Computed values

crystal; symmetry; case; expt.; method; remark; result
monoclinic Ca5SrGe2Se4S4; No. 8; -; -; r2SCAN+rVV10; -; "binding energy of a hydrogen-like donor 28.9 meV; orbital radius of a hydrogen-like donor 17.8 Å; static permittivity that screens a point charge 13.6"
cubic Sr2P7I; No. 198; (210) facet; -; r2SCAN; perhaps lowered by a distortion; surface energy 0.34 J/m2
tetragonal Ir4ReScCsAs2; No. 123; -; -; r2SCAN; -; "largest atomic moment 0.79 μB; magnetisation 0.00 T; size of the spin polarisation at Fermi level 0.00 %; lead of parallel spins over the best other order -27 meV per magnetic atom"
tetragonal InTa; No. 129; -; -; r2SCAN; -; "density 12.01 g/cm³; cohesive energy 4.95 eV/atom; states at Fermi level 0.687 per eV per atom"
Sm5Ag11In4; I4/m; -; -; r2SCAN; -; volume 21.6 Å³/atom
NaBiSe2; Fd-3m; -; NaBiSe2 (NaCl type, disordered cations, Fm-3m): density 6.4 g/cm³ (powder, pycnometer); r2SCAN+rVV10; -; "density 6.15 g/cm³; energy above competing phases -76 meV/atom; cohesive energy 3.13 eV/atom"
orthorhombic Ga4TaZr; No. 47; -; -; r2SCAN; -; formation energy -0.39 eV/atom
Li4CdZnIn4Se4S6; Pmc21; -; -; r2SCAN+rVV10; -; "shear modulus 17 GPa; Young's modulus 45 GPa"
DyRuGeSi; P21/m; neutral Dy vacancy; -; r2SCAN; 4f moments left out; change of the net moment by a vacancy 0.00 μB
tetragonal Cd2OSe; No. 122; -; -; HSE06; -; volume 21.6 Å³/atom
cubic hafnia; -; (111) facet; -; r2SCAN; -; ionization energy 7.15 eV
orthorhombic GeS (germanium monosulfide); No. 59; -; GeS (phase not stated): band gap 1.65 eV (indirect, bulk); HSE06; -; calculated band gap 1.11 eV